Calculated properties

Q: What does PBEsol give for AgCu2MnSe4 [Ama2]?
A: The volume per atom is 21 Å³/atom.

Task: estimate the r²SCAN result for InAsS2 [R-3m].
Answer: formation energy -0.2 eV/atom

Experimentally, unstrained Al (Fm-3m) has a density of 2707 kg/m³ (293 K, 99.5% pure).
Task: estimate the r²SCAN result for hcp Al [P63/mmc] (+1.6% uniaxial strain along [0001]).
Answer: lattice constant c 4.705 Å and volumetric mass density 2.779 g cm⁻³

Task: estimate the r²SCAN result for InGa2 [I4/mmm].
Answer: density of states N(E) averaged over approximately EF ± 0.2 eV 0.399 states/eV per atom and mean Fermi speed 14.01 10⁵ m/s

Task: estimate the r²SCAN result for Cd5ZnS5Se [Cm].
Answer: lattice constant a 15.31 Å, b-axis length 4.115 Å, lattice constant c 9.841 Å, volumetric mass density 4.809 g cm⁻³, avg. NN distance rNN 2.487 Å and angle between the a and c axes of the conventional cell 105.1 degrees

Task: estimate the r2SCAN+rVV10 result for HfMo3Se2Te6 [P3m1] (-2.4% uniaxial strain along [0001]).
Answer: calculated band-gap energy 0.0 eV

Q: What does PBEsol give for RhSn4 [P3121] (at 1.5 GPa)?
A: The volume per atom is 22 Å³/atom.

Task: estimate the GLLB-SC result for AgC6F5 [Cmcm] (+1.12% shear strain between [001] and [100]).
Answer: hole eff. mass (directional harmonic avg.) 1.267 m₀

Task: estimate the r2SCAN-L result for AgYIn2I6 [R3] (on the lattice of KYIn2I6).
Answer: calculated Eg^dir 2.776 eV

Task: estimate the PBEsol result for Cs2NaIrO6 [Fm-3m] (remark: without LO-TO splitting).
Answer: highest optical phonon frequency at Γ 758 cm-1

Q: What does GW (G0W0 from HSE06) give for TaCl3Br [C2/m]?
A: The calculated Eg^dir is 3.035 eV.

Q: What does WC give for wolframite InTaO4 [P2/c] (+2% biaxial strain in the (010) plane)?
A: The E(ε) − E(0) is 8.247 meV atom⁻¹ and the half-trace of the in-plane stress tensor (compression negative) is 5.376 GPa.

Task: estimate the vdW-DF-cx result for BaPbBr [R-3m].
Answer: lowest optical phonon frequency at Γ (imaginary shown as negative) 52.90 cm-1

Q: What does v2-sregTM give for Fe5Si [P-3m1] (-0.5% biaxial strain in the (0001) plane)?
A: The net magnetic moment μ is 1.6 Bohr magnetons per atom.

Q: What does HISS give for Hf4CN2 [P1] (P1 order with 25% unlike pairs) (remark: doubtful: it includes the strain energy of another functional's geometry)?
A: The energy relative to the C2/m ordering is -25.80 meV atom⁻¹.

Task: estimate the r²SCAN result for CuCd2ScTe4 [Ama2].
Answer: calculated band-gap energy 1.1 eV